First-principles data

compound  system  functional  remark  result
intermediate of the aqueous Si(OH)2F-OSi(OH)3 + HF2⁻ reaction (Si–O cleavage, SiO2 cluster model)  no further explicit waters, etchant at 1 mol/L, associative path; at this point: adduct  ωB97M-V/SMD//B3LYP-D4  -  Wiberg bond index of the Si–O bond to the leaving group 0.66; IAO charge on the central Si atom 1.96 e; net atomic charge of the leaving O from IAO population analysis -1.03 e
second transition state in the aqueous cleavage of the Si-O bond of Si(CH3)(OH)2-OSiH3 (a cluster model of a low-k organosilicate) by F⁻  2 further explicit waters, etchant at 1 mol/L, associative path; at this point: Si-O breaks  ωB97M-V/SMD//B3LYP-D4  -  Wiberg bond index of the Si–O bond to the leaving group 0.22; IAO charge on the central Si atom 1.84 e; net atomic charge of the leaving O from IAO population analysis -1.03 e
fifth intermediate in the aqueous cleavage of the Si-N bond of Si(NH2)2F-NHSiH3 (a cluster model of silicon nitride) by HF2⁻ with NH4⁺  3 further explicit waters, etchant at 1 mol/L, its parts already together, associative path; at this point: adduct  ωB97M-V/SMD//B3LYP-D4  -  Si-O Wiberg bond order (new bond) 0.64
first transition state in the aqueous cleavage of the Si-O bond of Si(OH)F2-OH by HF with H3O⁺  3 further explicit waters, etchant at 1 mol/L, its parts already together, associative path; at this point: Si-F forms and H transfer  ωB97M-V/SMD//B3LYP-D4  -  Wiberg bond index of the Si–O bond to the leaving group 0.76; IAO charge on the central Si atom 2.04 e; net atomic charge of the leaving O from IAO population analysis -0.88 e; Wiberg bond order of the Si–F bond being formed 0.18
second transition state in the aqueous cleavage of the Si-O bond of SiF3-OAl(OH)3⁻ (a cluster model of a silicate of Al) by OH⁻  3 further explicit waters, etchant at 1 mol/L, associative path; at this point: 2 H transfers  ωB97M-V/SMD//B3LYP-D4  continuum solvation is poor at so high a charge  Wiberg bond index of the Si–O bond to the leaving group 0.81; IAO charge on the central Si atom 2.01 e; net atomic charge of the leaving O from IAO population analysis -1.09 e
third transition state in the aqueous cleavage of the Si-O bond of Si(NH2)(OH)2-OSiH3 (a cluster model of silicon oxynitride) by HF2⁻ with NH4⁺  3 further explicit waters, etchant at 1 mol/L, its parts already together, associative path; at this point: Si-O breaks  ωB97M-V/SMD//B3LYP-D4  -  Wiberg bond index of the Si–O bond to the leaving group 0.11; IAO charge on the central Si atom 1.93 e; net atomic charge of the leaving O from IAO population analysis -1.04 e
intermediate 2 of the aqueous Si(OH)2F-OSiH3 + H3PO4 reaction (Si-O bond breaking, cluster model of SiO2)  2 further explicit waters, etchant at 1 mol/L, associative path; at this point: adduct  ωB97M-V/SMD//B3LYP-D4  -  Wiberg bond index of the Si–O bond to the leaving group 0.38; IAO charge on the central Si atom 1.94 e; net atomic charge of the leaving O from IAO population analysis -0.86 e
TS1 (Si(OH)2F-OSi(OH)3 + H3PO4, Si–O cleavage, SiO2 cluster model, aq.)  2 further explicit waters, etchant at 1 mol/L, associative path; at this point: Si-O forms  ωB97M-V/SMD//B3LYP-D4  -  Wiberg bond index of the Si–O bond to the leaving group 0.70; IAO charge on the central Si atom 1.97 e; net atomic charge of the leaving O from IAO population analysis -1.02 e; Wiberg bond order of the Si–O bond being formed 0.25
second transition state in the aqueous cleavage of the Si-O bond of SiF2-O in the ring SiF2O(SiH2O)3 (a cluster model of SiO2) by H3PO4  3 further explicit waters, etchant at 1 mol/L, associative path; at this point: H transfer  ωB97M-V/SMD//B3LYP-D4  a structure keeps a stray imaginary mode  Wiberg bond index of the Si–O bond to the leaving group 0.45; IAO charge on the central Si atom 1.98 e; net atomic charge of the leaving O from IAO population analysis -0.90 e
the second intermediate in the aqueous cleavage of the Si-O bond of Si(OSiH3)3-OSiH3 (a cluster model of SiO2) by H2F3⁻  3 further explicit waters, etchant at 1 mol/L, associative path; at this point: adduct  ωB97M-V/SMD//B3LYP-D4  -  Wiberg bond index of the Si–O bond to the leaving group 0.41; IAO charge on the central Si atom 1.90 e; net atomic charge of the leaving O from IAO population analysis -0.86 e; Si-F Wiberg bond order (new bond) 0.49
the second transition state in the aqueous cleavage of the Si-O bond of SiH(GeH3)2-OH (a cluster model of SiGe) by water  3 further explicit waters, in pure water, associative path; at this point: Si-O breaks and 2 H transfers  ωB97M-V/SMD//B3LYP-D4  -  Wiberg bond index of the Si–O bond to the leaving group 0.47; IAO charge on the central Si atom 1.00 e; net atomic charge of the leaving O from IAO population analysis -0.88 e
second intermediate in the aqueous cleavage of the Si-O bond of SiF3-OH by H3PO4  3 further explicit waters, etchant at 1 mol/L, associative path; at this point: adduct  ωB97M-V/SMD//B3LYP-D4  -  Wiberg bond index of the Si–O bond to the leaving group 0.45; net atomic charge of the leaving O from IAO population analysis -0.72 e